Relaxed structures from a DFT study of Mn substituting for Co at the Σ5 (310)[001] symmetric tilt grain boundary in fluorite CoSi2

They can include metastable forms and reference structures, such as a clean host or a free molecule. Learned potentials proposed many of the starting structures, and made any amorphous part.

A periodic cell (57 Co, 1 Mn and 116 Si atoms, net moment 2 μB), relaxed in r2SCAN with the first 30 atoms held:
174
Lattice="10.6311 0 0 0 8.4046 0 0 0 24.8159" pbc="T T T"
Co 2.725 0.786 0.029
Si 3.656 7.072 0.006
Co 8.019 0.847 0.064
Si 0.061 6.964 0.959
Si 1.296 2.67 1.147
Si 9.299 2.707 1.142
Si 6.72 2.503 1.173
Si 3.938 2.69 1.153
Co 5.468 6.508 1.215
Co 7.831 4.404 1.833
Si 4.041 0.046 1.969
Si 6.635 0.032 1.978
Si 9.235 0.237 1.963
Si 1.421 0.259 1.953
Co 2.629 4.325 1.968
Co 8.079 4.057 22.852
Si 1.355 8.123 22.975
Si 9.35 8.109 22.986
Si 1.401 2.174 23.518
Si 9.254 2.189 23.509
Co 5.449 6.568 23.541
Si 6.733 2.352 23.583
Si 3.936 2.537 23.591
Co 0.077 6.292 23.7
Co 10.608 3.738 24.37
Si 6.377 4.64 24.621
Co 4.04 4.792 24.641
Si 8.87 5.306 24.746
Si 1.798 5.151 24.792
Si 7.248 7.15 24.793
Co 5.314 1.772 2.715
Co 10.606 1.852 2.801
Si 1.357 5.993 2.807
Si 9.257 5.998 2.765
Si 3.976 5.965 2.87
Si 6.677 6.003 3
Si 6.609 3.479 3.642
Si 9.231 3.529 3.605
Co 2.655 7.711 3.628
Si 1.341 3.505 3.652
Si 3.987 3.468 3.657
Co 8.001 7.719 3.665
Co 10.596 5.191 4.425
Si 1.314 0.978 4.481
Si 4.001 0.97 4.484
Si 6.62 0.965 4.493
Si 9.303 0.997 4.494
Co 5.303 5.14 4.553
Co 2.672 2.64 5.324
Co 7.936 2.658 5.302
Si 3.976 6.85 5.335
Si 1.322 6.854 5.314
Si 9.293 6.859 5.342
Si 6.639 6.859 5.363
Si 1.336 4.358 6.099
Si 9.269 4.352 6.116
Co 5.308 0.127 6.186
Co 10.617 0.126 6.159
Si 3.975 4.309 6.204
Si 6.637 4.323 6.216
Si 1.331 1.794 6.971
Si 3.983 1.804 7.035
Si 6.627 1.816 7.037
Si 9.265 1.804 6.979
Co 2.65 6.008 7.02
Co 7.965 6.021 7.029
Co 0.005 3.518 7.736
Si 1.315 7.691 7.815
Si 9.269 7.724 7.839
Co 5.314 3.507 7.92
Si 4.004 7.655 7.865
Si 6.605 7.663 7.893
Co 2.635 0.907 8.701
Co 7.925 0.949 8.742
Si 3.907 5.13 8.719
Si 6.72 5.13 8.717
Si 1.283 5.208 8.658
Si 9.348 5.213 8.651
Si 9.293 2.636 9.339
Si 1.324 2.64 9.364
Si 3.905 2.671 9.475
Co 10.618 6.997 9.538
Si 6.651 2.723 9.649
Co 5.304 6.735 9.642
Si 3.968 0.066 10.343
Si 6.585 0.07 10.374
Co 8.225 4.289 10.408
Si 1.284 0.261 10.509
Si 9.279 0.265 10.529
Co 2.479 4.274 10.466
Co 5.153 1.84 11.145
Si 1.359 6.194 11.106
Si 9.224 6.218 11.119
Si 6.704 5.817 11.185
Si 3.868 6.003 11.171
Mn 10.591 2.279 11.261
Co 0.006 4.696 12.011
Co 6.573 3.609 12.268
Si 4.235 3.759 12.263
Si 3.356 1.24 12.386
Si 6.961 1.329 12.407
Co 7.899 7.619 12.431
Si 1.766 3.173 12.512
Si 8.811 3.294 12.498
Co 2.613 7.537 12.465
Si 10.569 1.452 13.372
Co 5.152 1.885 13.633
Si 1.325 5.725 13.578
Si 6.683 5.736 13.574
Si 9.317 5.765 13.582
Si 3.906 5.916 13.598
Co 2.807 4.046 14.312
Co 7.974 4.115 14.424
Si 1.396 8.188 14.376
Si 9.196 8.17 14.37
Si 3.989 8.383 14.397
Si 6.584 8.375 14.384
Co 5.312 6.651 15.139
Si 1.375 2.424 15.207
Si 9.261 2.431 15.236
Co 0.017 6.58 15.231
Si 6.635 2.458 15.296
Si 3.963 2.417 15.434
Co 7.965 0.708 16.045
Co 2.629 0.695 16.083
Si 1.391 4.903 16.052
Si 4.023 4.946 16.097
Si 9.285 4.924 16.092
Si 6.63 4.955 16.107
Co 0.027 3.233 16.856
Si 1.325 7.42 16.927
Si 4.005 7.446 16.924
Si 6.629 7.444 16.912
Si 9.305 7.441 16.914
Co 5.323 3.271 16.997
Si 9.307 1.558 17.732
Si 1.325 1.549 17.758
Si 3.99 1.543 17.788
Si 6.649 1.555 17.759
Co 2.683 5.763 17.751
Co 7.961 5.781 17.768
Si 9.297 4.06 18.548
Si 1.345 4.066 18.564
Si 3.98 4.086 18.645
Si 6.66 4.102 18.635
Co 0.004 8.278 18.588
Co 5.323 8.272 18.616
Co 2.654 2.377 19.439
Co 7.979 2.392 19.435
Si 1.343 6.591 19.438
Si 9.308 6.597 19.433
Si 3.993 6.595 19.481
Si 6.656 6.604 19.482
Si 9.3 0.708 20.234
Co 10.618 4.881 20.223
Si 1.357 0.676 20.258
Si 4.007 0.723 20.31
Si 6.642 0.726 20.289
Co 5.314 4.903 20.343
Si 1.276 3.165 21.073
Si 6.694 3.249 21.122
Si 9.333 3.18 21.091
Si 3.925 3.251 21.117
Co 2.672 7.447 21.182
Co 8.028 7.475 21.167
Si 1.322 5.749 21.854
Si 6.736 5.715 21.905
Si 9.33 5.73 21.919
Co 10.63 1.37 21.965
Co 5.316 1.631 22.038
Si 3.956 5.666 22.063
Co 2.455 4.042 22.781
Si 4.03 8.322 22.789
Si 6.656 8.323 22.758

A periodic cell (57 Co, 1 Mn and 116 Si atoms, net moment 1.7 μB), relaxed in r2SCAN with the first 30 atoms held:
174
Lattice="10.6311 0 0 0 8.4046 0 0 0 24.8159" pbc="T T T"
Co 2.725 0.786 0.029
Si 3.656 7.072 0.006
Co 8.019 0.847 0.064
Si 0.061 6.964 0.959
Si 1.296 2.67 1.147
Si 9.299 2.707 1.142
Si 6.72 2.503 1.173
Si 3.938 2.69 1.153
Co 5.468 6.508 1.215
Co 7.831 4.404 1.833
Si 4.041 0.046 1.969
Si 6.635 0.032 1.978
Si 9.235 0.237 1.963
Si 1.421 0.259 1.953
Co 2.629 4.325 1.968
Co 8.079 4.057 22.852
Si 1.355 8.123 22.975
Si 9.35 8.109 22.986
Si 1.401 2.174 23.518
Si 9.254 2.189 23.509
Co 5.449 6.568 23.541
Si 6.733 2.352 23.583
Si 3.936 2.537 23.591
Co 0.077 6.292 23.7
Co 10.608 3.738 24.37
Si 6.377 4.64 24.621
Co 4.04 4.792 24.641
Si 8.87 5.306 24.746
Si 1.798 5.151 24.792
Si 7.248 7.15 24.793
Co 5.315 1.776 2.718
Co 10.606 1.853 2.802
Si 1.358 5.995 2.811
Si 9.257 6 2.772
Si 3.975 5.969 2.872
Si 6.678 6.008 3.001
Si 6.612 3.483 3.648
Si 9.235 3.532 3.61
Co 2.655 7.718 3.63
Si 1.34 3.509 3.658
Si 3.984 3.473 3.663
Co 8.001 7.727 3.667
Co 10.597 5.194 4.432
Si 1.314 0.987 4.489
Si 3.997 0.982 4.487
Si 6.622 0.977 4.499
Si 9.306 1.005 4.504
Co 5.303 5.148 4.554
Co 2.664 2.646 5.334
Co 7.945 2.666 5.313
Si 1.318 6.864 5.314
Si 3.978 6.862 5.334
Si 9.302 6.873 5.339
Si 6.635 6.875 5.362
Si 1.326 4.361 6.121
Si 9.284 4.356 6.138
Co 5.303 0.147 6.19
Co 10.623 0.142 6.168
Si 3.971 4.319 6.204
Si 6.643 4.335 6.213
Si 1.323 1.822 7.007
Si 6.639 1.825 7.048
Si 9.279 1.83 7.01
Co 2.648 6.024 7.012
Co 7.972 6.041 7.016
Si 3.967 1.815 7.052
Co 0.009 3.533 7.795
Si 1.322 7.706 7.817
Si 9.274 7.739 7.841
Co 5.314 3.512 7.913
Si 3.985 7.69 7.864
Si 6.619 7.694 7.884
Si 9.348 5.244 8.649
Co 2.6 0.939 8.741
Si 1.296 5.229 8.668
Si 3.932 5.163 8.695
Si 6.703 5.161 8.69
Co 7.956 0.969 8.758
Si 9.309 2.665 9.431
Si 1.295 2.681 9.493
Si 3.895 2.696 9.479
Si 6.665 2.745 9.639
Co 5.311 6.781 9.608
Co 10.626 7.028 9.553
Si 3.97 0.086 10.335
Si 6.595 0.091 10.364
Co 2.552 4.347 10.429
Co 8.166 4.366 10.355
Si 1.279 0.294 10.559
Si 9.271 0.282 10.558
Co 5.176 1.838 11.12
Si 1.389 6.22 11.091
Si 9.206 6.237 11.1
Si 6.68 5.867 11.168
Si 3.904 6.051 11.157
Co 10.553 2.113 11.279
Co 0.019 4.668 11.918
Co 6.586 3.614 12.212
Si 4.252 3.762 12.188
Si 1.753 3.11 12.323
Si 3.38 1.26 12.374
Si 6.963 1.338 12.403
Si 8.832 3.258 12.372
Co 2.634 7.559 12.449
Co 7.879 7.625 12.42
Si 10.56 1.433 13.349
Si 1.346 5.671 13.53
Si 6.677 5.716 13.546
Si 9.317 5.73 13.528
Co 5.154 1.906 13.613
Si 3.919 5.894 13.567
Co 2.836 3.969 14.212
Si 1.421 8.183 14.34
Si 9.177 8.156 14.346
Co 7.971 4.066 14.36
Si 3.998 8.374 14.379
Si 6.579 8.365 14.37
Co 5.311 6.629 15.121
Si 1.375 2.394 15.166
Si 9.262 2.404 15.208
Si 6.636 2.437 15.284
Mn 0.028 6.538 15.257
Si 3.967 2.393 15.416
Co 7.953 0.703 16.042
Si 1.464 4.824 16.002
Co 2.637 0.689 16.075
Si 4.027 4.917 16.055
Si 6.632 4.931 16.074
Si 9.221 4.861 16.075
Co 0.031 3.218 16.827
Si 4.009 7.429 16.911
Si 6.622 7.426 16.9
Si 9.267 7.444 16.945
Co 5.322 3.258 16.978
Si 1.365 7.433 16.97
Si 9.304 1.549 17.727
Co 2.695 5.731 17.733
Si 1.327 1.54 17.752
Si 3.992 1.532 17.785
Si 6.643 1.544 17.759
Co 7.942 5.753 17.764
Si 9.3 4.042 18.538
Si 1.342 4.047 18.552
Si 3.988 4.067 18.641
Si 6.647 4.082 18.632
Co 0.001 8.276 18.602
Co 5.321 8.256 18.608
Co 2.654 2.366 19.435
Co 7.978 2.383 19.431
Si 1.351 6.576 19.43
Si 9.299 6.584 19.428
Si 3.99 6.581 19.472
Si 6.654 6.593 19.481
Si 9.294 0.704 20.239
Co 10.617 4.873 20.21
Si 1.36 0.67 20.262
Si 4.01 0.714 20.306
Si 6.638 0.717 20.285
Co 5.31 4.894 20.341
Si 1.276 3.161 21.067
Si 3.921 3.243 21.116
Si 6.696 3.243 21.121
Si 9.331 3.176 21.087
Co 2.672 7.437 21.176
Co 8.026 7.467 21.165
Si 1.317 5.743 21.849
Si 6.734 5.708 21.905
Si 9.333 5.725 21.914
Co 10.63 1.369 21.962
Co 5.315 1.627 22.037
Si 3.956 5.659 22.064
Co 2.452 4.04 22.779
Si 4.029 8.317 22.785
Si 6.657 8.321 22.756

A slab (57 Co, 1 Mn and 116 Si atoms, net moment 0.9 μB), relaxed in r2SCAN with the first 30 atoms held:
174
Lattice="10.6311 0 0 0 8.4046 0 0 0 37.41" pbc="T T F"
Co 8.067 4.074 16.045
Si 1.344 8.139 16.164
Si 9.346 8.125 16.172
Si 1.404 2.187 16.713
Si 9.239 2.201 16.705
Co 5.44 6.574 16.734
Si 6.723 2.365 16.77
Si 3.931 2.54 16.78
Co 0.066 6.302 16.896
Co 10.599 3.744 17.556
Si 6.369 4.648 17.812
Co 4.032 4.795 17.834
Si 8.862 5.316 17.937
Co 2.718 0.79 18.036
Si 1.79 5.16 17.973
Si 3.649 7.077 18.015
Si 7.239 7.159 17.986
Co 8.003 0.861 18.071
Si 0.05 6.97 18.975
Si 9.291 2.719 19.149
Si 6.713 2.516 19.182
Si 1.285 2.681 19.154
Si 3.923 2.696 19.159
Co 5.461 6.512 19.225
Co 7.825 4.416 19.842
Si 6.624 0.042 19.986
Si 4.031 0.055 19.976
Si 9.226 0.244 19.969
Si 1.411 0.268 19.961
Co 2.617 4.339 19.97
Si 10.616 1.469 6.488
Si 9.385 5.72 6.805
Si 4.016 5.613 6.877
Si 1.206 5.686 6.853
Co 2.604 4.098 7.559
Co 8.016 4.083 7.578
Si 3.804 8.043 7.56
Si 6.845 8.024 7.609
Si 1.361 8.214 7.593
Si 9.24 8.196 7.564
Si 1.299 2.384 8.427
Si 9.3 2.41 8.43
Si 3.893 2.479 8.374
Si 6.726 2.456 8.363
Co 5.343 6.551 8.38
Co 10.628 6.652 8.514
Mn 5.309 0.75 8.943
Si 6.667 4.883 9.231
Co 2.681 0.686 9.264
Co 7.963 0.703 9.295
Si 1.329 4.918 9.277
Si 3.974 4.87 9.273
Si 9.292 4.926 9.252
Co 5.311 3.185 10.084
Co 10.625 3.238 10.089
Si 1.335 7.446 10.145
Si 3.976 7.356 10.079
Si 6.69 7.364 10.094
Si 9.305 7.453 10.16
Si 1.322 1.55 10.924
Si 9.319 1.553 10.948
Si 3.936 1.587 10.952
Si 6.699 1.601 10.963
Co 2.681 5.747 10.955
Co 7.964 5.737 10.959
Co 5.319 8.305 11.671
Si 1.335 4.06 11.774
Si 3.996 4.064 11.785
Si 6.625 4.073 11.768
Si 9.295 4.054 11.766
Co 0.018 8.283 11.818
Co 2.653 2.381 12.623
Co 7.977 2.402 12.64
Si 1.352 6.592 12.646
Si 6.647 6.613 12.646
Si 9.301 6.599 12.633
Si 3.998 6.611 12.658
Si 9.294 0.714 13.447
Co 10.617 4.898 13.43
Si 1.365 0.686 13.47
Si 4.017 0.722 13.461
Si 6.622 0.728 13.453
Co 5.309 4.912 13.483
Si 1.274 3.175 14.262
Si 9.329 3.197 14.294
Si 3.931 3.261 14.293
Si 6.681 3.264 14.305
Co 7.992 7.486 14.34
Co 2.695 7.463 14.368
Si 6.713 5.718 15.084
Si 1.335 5.769 15.061
Si 9.311 5.753 15.11
Co 10.626 1.395 15.164
Co 5.311 1.633 15.21
Si 3.966 5.669 15.238
Si 6.647 8.332 15.949
Co 2.465 4.048 15.961
Si 4.026 8.337 15.988
Co 5.304 1.787 20.725
Co 10.595 1.866 20.808
Si 1.343 6.004 20.832
Si 9.252 6.011 20.798
Si 3.96 5.982 20.881
Si 6.672 6.018 21.014
Si 9.229 3.546 21.624
Co 2.646 7.728 21.644
Si 1.321 3.53 21.663
Si 3.979 3.489 21.665
Si 6.601 3.498 21.659
Co 7.99 7.737 21.681
Si 1.309 1.005 22.491
Si 3.985 0.998 22.503
Si 6.614 0.993 22.511
Si 9.291 1.024 22.508
Co 10.588 5.203 22.468
Co 5.29 5.163 22.566
Co 2.651 2.677 23.328
Co 7.937 2.69 23.323
Si 1.319 6.87 23.339
Si 3.961 6.874 23.354
Si 6.624 6.886 23.379
Si 9.28 6.878 23.367
Co 5.294 0.155 24.202
Co 10.616 0.16 24.159
Si 3.959 4.335 24.221
Si 6.621 4.341 24.232
Si 1.303 4.363 24.171
Si 9.282 4.357 24.18
Si 1.309 1.843 24.99
Si 9.273 1.843 25.011
Si 3.982 1.857 25.027
Si 6.615 1.854 25.036
Co 7.934 6.032 25.048
Co 2.648 6.025 25.054
Si 1.357 7.763 25.808
Si 9.239 7.757 25.817
Co 5.295 3.547 25.937
Co 10.622 3.508 25.879
Si 3.973 7.72 25.891
Si 6.587 7.699 25.916
Co 2.643 1.032 26.689
Co 7.926 0.999 26.708
Si 1.308 5.205 26.722
Si 9.295 5.205 26.678
Si 3.903 5.183 26.776
Si 6.67 5.194 26.771
Co 10.626 6.972 27.405
Si 9.303 2.639 27.535
Si 1.286 2.66 27.563
Si 3.955 2.694 27.563
Si 6.65 2.716 27.612
Co 5.243 6.834 27.667
Si 1.267 0.211 28.346
Si 6.637 0.119 28.397
Si 3.932 0.201 28.386
Si 9.239 0.173 28.42
Co 8.12 4.363 28.45
Co 2.524 4.35 28.564
Si 9.394 6.152 29.03
Si 1.229 6.143 29.167
Co 5.304 1.801 29.27
Co 10.579 1.846 29.3
Si 6.541 5.894 29.252
Si 3.792 6.161 29.255
Si 4.199 3.628 29.943
Si 8.759 2.901 30.141
Co 10.579 4.328 30.05
Co 7.921 7.539 30.076
Co 2.518 7.826 30.051
Si 1.771 2.873 30.152
Co 6.56 3.638 30.224
Si 6.99 1.158 30.643
Si 3.635 1.241 30.692
Si 8.253 5.231 30.914

A slab (57 Co, 1 Mn and 116 Si atoms, net moment 3.2 μB), relaxed in r2SCAN with the first 30 atoms held:
174
Lattice="10.6311 0 0 0 8.4046 0 0 0 37.41" pbc="T T F"
Co 8.067 4.074 16.045
Si 1.344 8.139 16.164
Si 9.346 8.125 16.172
Si 1.404 2.187 16.713
Si 9.239 2.201 16.705
Co 5.44 6.574 16.734
Si 6.723 2.365 16.77
Si 3.931 2.54 16.78
Co 0.066 6.302 16.896
Co 10.599 3.744 17.556
Si 6.369 4.648 17.812
Co 4.032 4.795 17.834
Si 8.862 5.316 17.937
Co 2.718 0.79 18.036
Si 1.79 5.16 17.973
Si 3.649 7.077 18.015
Si 7.239 7.159 17.986
Co 8.003 0.861 18.071
Si 0.05 6.97 18.975
Si 9.291 2.719 19.149
Si 6.713 2.516 19.182
Si 1.285 2.681 19.154
Si 3.923 2.696 19.159
Co 5.461 6.512 19.225
Co 7.825 4.416 19.842
Si 6.624 0.042 19.986
Si 4.031 0.055 19.976
Si 9.226 0.244 19.969
Si 1.411 0.268 19.961
Co 2.617 4.339 19.97
Si 10.587 1.444 6.483
Si 9.345 5.675 6.822
Si 3.738 5.931 6.761
Si 1.207 5.667 6.881
Mn 5.338 4.132 7.323
Co 2.666 4.103 7.595
Co 7.969 4.051 7.592
Si 1.304 8.203 7.617
Si 4.02 8.209 7.646
Si 9.204 8.159 7.557
Si 6.671 8.227 7.678
Si 6.677 2.318 8.332
Si 3.93 2.365 8.342
Si 1.294 2.408 8.397
Si 9.303 2.405 8.428
Co 5.33 6.534 8.356
Co 10.604 6.626 8.522
Co 2.682 0.688 9.185
Co 7.966 0.71 9.283
Si 1.324 4.91 9.295
Si 3.916 4.945 9.314
Si 6.739 4.949 9.266
Si 9.294 4.896 9.264
Co 5.308 3.248 9.987
Co 0.004 3.225 10.096
Si 4.02 7.417 10.094
Si 6.633 7.417 10.102
Si 1.34 7.455 10.135
Si 9.294 7.467 10.157
Si 1.345 1.544 10.905
Si 3.996 1.562 10.899
Si 6.627 1.585 10.931
Si 9.309 1.555 10.946
Co 2.671 5.782 10.965
Co 7.973 5.767 10.963
Si 6.621 4.073 11.74
Si 1.34 4.071 11.775
Si 4.002 4.064 11.758
Si 9.295 4.063 11.768
Co 0.025 8.291 11.807
Co 5.315 8.282 11.775
Co 2.675 2.376 12.587
Co 7.948 2.404 12.615
Si 9.311 6.606 12.634
Si 1.345 6.598 12.654
Si 3.991 6.602 12.679
Si 6.654 6.607 12.658
Si 9.287 0.724 13.427
Co 10.619 4.895 13.435
Si 1.373 0.693 13.457
Si 4.013 0.728 13.479
Si 6.626 0.731 13.468
Co 5.313 4.89 13.474
Si 1.287 3.167 14.243
Si 9.319 3.193 14.275
Si 3.929 3.252 14.284
Si 6.683 3.26 14.305
Co 8.013 7.487 14.349
Co 2.681 7.463 14.379
Si 6.71 5.719 15.076
Si 9.315 5.747 15.111
Si 1.333 5.766 15.063
Co 10.624 1.395 15.154
Co 5.311 1.636 15.223
Si 3.97 5.67 15.225
Si 6.649 8.329 15.947
Co 2.467 4.044 15.955
Si 4.028 8.333 15.986
Co 5.304 1.788 20.725
Co 10.596 1.864 20.808
Si 1.343 6.003 20.832
Si 9.25 6.012 20.796
Si 3.962 5.981 20.881
Si 6.673 6.019 21.014
Si 9.231 3.545 21.621
Co 2.643 7.731 21.64
Si 1.319 3.53 21.665
Si 3.976 3.488 21.669
Si 6.604 3.496 21.659
Co 7.993 7.737 21.682
Si 1.302 1.001 22.5
Si 3.981 1 22.502
Si 6.616 0.992 22.507
Si 9.296 1.019 22.512
Co 10.583 5.204 22.466
Co 5.295 5.162 22.567
Co 2.641 2.674 23.333
Co 7.947 2.685 23.318
Si 1.301 6.881 23.329
Si 3.966 6.878 23.338
Si 6.634 6.882 23.383
Si 9.278 6.878 23.376
Co 5.297 0.154 24.192
Co 10.602 0.159 24.177
Si 3.962 4.329 24.217
Si 6.638 4.343 24.226
Si 1.292 4.363 24.173
Si 9.281 4.358 24.183
Si 3.972 1.841 25.026
Si 6.633 1.835 25.028
Si 9.266 1.844 25.031
Si 1.289 1.851 24.998
Co 2.635 6.04 25.012
Co 7.949 6.032 25.064
Si 1.319 7.732 25.838
Co 5.329 3.513 25.913
Co 10.604 3.524 25.891
Si 3.959 7.726 25.864
Si 6.604 7.71 25.901
Si 9.25 7.757 25.861
Co 2.607 1.011 26.684
Co 7.925 1.011 26.741
Si 1.296 5.232 26.703
Si 3.963 5.206 26.666
Si 9.277 5.202 26.728
Si 6.664 5.181 26.765
Si 3.963 2.659 27.513
Co 10.611 6.963 27.496
Si 1.295 2.676 27.566
Si 9.295 2.666 27.56
Co 5.259 6.857 27.611
Si 6.6 2.692 27.662
Co 2.671 4.383 28.327
Si 3.875 0.143 28.362
Si 6.601 0.138 28.393
Si 1.247 0.234 28.403
Si 9.223 0.203 28.494
Co 8.06 4.351 28.491
Si 9.332 6.168 29.099
Si 6.473 5.896 29.243
Si 1.218 5.961 29.234
Si 3.815 6.129 29.208
Co 5.156 1.741 29.311
Co 10.566 1.936 29.324
Si 4.114 3.628 29.896
Si 1.609 3.321 30.036
Co 2.501 7.726 30.043
Co 7.817 7.555 30.089
Si 8.667 2.856 30.184
Co 6.455 3.574 30.218
Co 10.274 4.437 30.28
Si 3.297 1.327 30.59
Si 6.889 1.163 30.655
Si 8.06 5.24 30.942

A slab (58 Co and 116 Si atoms, net moment 1.3 μB), relaxed in r2SCAN with the first 30 atoms held:
174
Lattice="10.6311 0 0 0 8.4046 0 0 0 37.41" pbc="T T F"
Co 8.067 4.074 16.045
Si 1.344 8.139 16.164
Si 9.346 8.125 16.172
Si 1.404 2.187 16.713
Si 9.239 2.201 16.705
Co 5.44 6.574 16.734
Si 6.723 2.365 16.77
Si 3.931 2.54 16.78
Co 0.066 6.302 16.896
Co 10.599 3.744 17.556
Si 6.369 4.648 17.812
Co 4.032 4.795 17.834
Si 8.862 5.316 17.937
Co 2.718 0.79 18.036
Si 1.79 5.16 17.973
Si 3.649 7.077 18.015
Si 7.239 7.159 17.986
Co 8.003 0.861 18.071
Si 0.05 6.97 18.975
Si 9.291 2.719 19.149
Si 6.713 2.516 19.182
Si 1.285 2.681 19.154
Si 3.923 2.696 19.159
Co 5.461 6.512 19.225
Co 7.825 4.416 19.842
Si 6.624 0.042 19.986
Si 4.031 0.055 19.976
Si 9.226 0.244 19.969
Si 1.411 0.268 19.961
Co 2.617 4.339 19.97
Si 10.592 1.425 6.471
Si 9.386 5.682 6.821
Si 3.924 5.76 6.796
Si 1.231 5.726 6.868
Co 2.646 4.125 7.601
Co 7.966 4.08 7.584
Si 4.034 8.133 7.616
Si 1.322 8.168 7.563
Si 9.202 8.153 7.556
Co 5.276 4.073 7.665
Si 6.639 8.253 7.68
Si 1.295 2.409 8.376
Si 3.939 2.414 8.366
Si 6.649 2.366 8.355
Si 9.303 2.429 8.391
Co 5.375 6.528 8.386
Co 10.595 6.628 8.553
Co 2.72 0.691 9.119
Co 7.955 0.743 9.254
Si 1.32 4.918 9.285
Si 3.918 4.932 9.33
Si 6.734 4.93 9.262
Si 9.293 4.892 9.258
Co 0.007 3.22 10.078
Co 5.306 3.248 10.068
Si 4.033 7.421 10.082
Si 6.648 7.435 10.11
Si 1.363 7.471 10.113
Si 9.278 7.489 10.151
Si 1.36 1.539 10.873
Si 3.994 1.552 10.9
Si 6.63 1.583 10.944
Si 9.309 1.56 10.933
Co 2.675 5.792 10.965
Co 7.974 5.767 10.957
Si 1.342 4.072 11.764
Si 3.993 4.069 11.787
Si 6.631 4.077 11.77
Si 9.299 4.058 11.755
Co 0.032 8.294 11.786
Co 5.315 8.279 11.778
Co 2.665 2.368 12.582
Co 7.963 2.398 12.618
Si 1.343 6.602 12.649
Si 9.315 6.612 12.63
Si 3.994 6.602 12.686
Si 6.655 6.606 12.66
Si 9.301 0.719 13.42
Co 10.618 4.896 13.422
Si 1.366 0.691 13.455
Si 4.011 0.728 13.479
Si 6.628 0.732 13.471
Co 5.313 4.895 13.493
Si 1.284 3.167 14.238
Si 3.923 3.249 14.283
Si 9.323 3.195 14.277
Si 6.688 3.258 14.305
Co 8.018 7.487 14.344
Co 2.676 7.462 14.377
Si 6.719 5.723 15.081
Si 9.319 5.746 15.108
Si 1.328 5.762 15.059
Co 10.624 1.397 15.156
Co 5.31 1.637 15.223
Si 3.963 5.67 15.233
Si 6.651 8.328 15.945
Co 2.463 4.044 15.955
Si 4.027 8.332 15.984
Co 5.304 1.788 20.726
Co 10.596 1.864 20.808
Si 1.343 6.003 20.832
Si 9.25 6.012 20.796
Si 3.962 5.981 20.881
Si 6.673 6.019 21.014
Si 9.231 3.545 21.621
Co 2.643 7.73 21.64
Si 1.319 3.53 21.665
Si 3.976 3.488 21.669
Si 6.604 3.496 21.659
Co 7.993 7.737 21.682
Si 1.302 1.001 22.5
Si 3.982 1 22.502
Si 6.616 0.992 22.508
Si 9.296 1.019 22.512
Co 10.583 5.203 22.465
Co 5.296 5.162 22.567
Co 2.641 2.674 23.333
Co 7.947 2.685 23.318
Si 1.301 6.881 23.329
Si 3.966 6.878 23.338
Si 6.634 6.882 23.383
Si 9.278 6.877 23.376
Co 5.298 0.153 24.192
Co 10.603 0.158 24.177
Si 3.962 4.329 24.216
Si 6.638 4.343 24.226
Si 1.292 4.363 24.173
Si 9.281 4.358 24.183
Si 3.972 1.841 25.026
Si 6.633 1.835 25.028
Si 9.266 1.844 25.031
Si 1.289 1.85 24.998
Co 2.635 6.04 25.012
Co 7.949 6.031 25.064
Si 1.319 7.732 25.838
Co 5.329 3.513 25.913
Co 10.604 3.524 25.891
Si 3.959 7.725 25.864
Si 6.604 7.71 25.901
Si 9.251 7.757 25.861
Co 2.607 1.01 26.684
Co 7.925 1.01 26.741
Si 1.296 5.232 26.702
Si 3.964 5.206 26.665
Si 9.277 5.201 26.728
Si 6.664 5.18 26.765
Si 3.963 2.658 27.513
Co 10.611 6.962 27.497
Si 1.295 2.675 27.566
Si 9.295 2.666 27.559
Co 5.259 6.857 27.61
Si 6.601 2.691 27.662
Co 2.672 4.383 28.325
Si 3.874 0.142 28.362
Si 6.601 0.137 28.393
Si 1.246 0.234 28.403
Si 9.223 0.202 28.494
Co 8.059 4.349 28.491
Si 9.332 6.166 29.099
Si 6.472 5.895 29.243
Si 1.218 5.959 29.235
Si 3.814 6.129 29.208
Co 5.157 1.74 29.31
Co 10.565 1.937 29.323
Si 4.114 3.627 29.894
Si 1.61 3.321 30.035
Co 2.5 7.727 30.042
Co 7.817 7.554 30.09
Si 8.666 2.856 30.187
Co 6.454 3.575 30.219
Co 10.274 4.437 30.283
Si 3.296 1.327 30.591
Si 6.889 1.162 30.656
Si 8.061 5.24 30.942
